{"formula": "RhAl8", "sg": "I4/mmm", "case": "(101) surface, 10.7 Å film", "xc": "HSEsol", "computed VBM–CBM gap [eV]": 0.0}
{"formula": "Co3Ni(111) surface", "sg": "Pm-3m, cubic", "case": "thickness t = 8.0 Å", "xc": "HSE06", "computed VBM–CBM gap [eV]": 0.0}
{"formula": "CaPtGe", "sg": "P-62m", "case": "(10-10) surface, 18.2 Å film", "xc": "HSE06", "computed VBM–CBM gap [eV]": 0.0}
{"formula": "LaRh2", "sg": "P63/mmc", "xc": "rev-vdW-DF2", "computed VBM–CBM gap [eV]": 0.0, "experiment": "LaRh2 (Fd-3m): band gap 0 eV (a metal, no gap)"}